## freestanding polar orthorhombic (Pmn2_1) HfO2 (011) slab with 5 cation layers, indexed on a 3.4 × 5.1 × 3.8 Å cell, with 4 H2O taken up on each face per 43 Å² cell, faces named by its polarization as cut
r2SCAN on r2SCAN+rVV10 geometries results
remark: not checked against measurements; the film left that phase as it relaxed, and what it became depends on the search
excess energy per surface area (mean of both faces, relative to the crystal and free H2O at 0 K): -0.735 J/m²
energy relative to the bulk monoclinic (P21/c) phase and free H2O at 0 K: -74.3 meV per cation